Calculated properties

Ag$_{5}$Sn(010) surface (Cmmm, no. 65), thickness t = 6.0 Å by DFT-r2SCAN => electron work function 4.1 eV
AgCuAu$_{2}$Sn$_{2}$(001) surface (Immm, no. 71), thickness t = 13.5 Å by DFT (LDA) => electron work function 4.8 eV
Zn$_{7}$S$_{6}$Te (P1, no. 1), Cl$_\text{S}$ defect (site 5 of 6), substitution level 1/12 by WC (remark: doubtful: it includes the strain energy of another functional's geometry) => substitution energy E$_{sub}$ 1.8 eV
Mg$_{2}$Zn$_{8}$Se$_{8}$TeS (C2, no. 5) by r2SCAN0 (remark: doubtful: it includes the strain energy of another functional's geometry) => formation energy referenced to the Imm2 phases of MgZn$_{4}$Se$_{4}$Te and MgZn$_{4}$Se$_{4}$S 0.818 meV/atom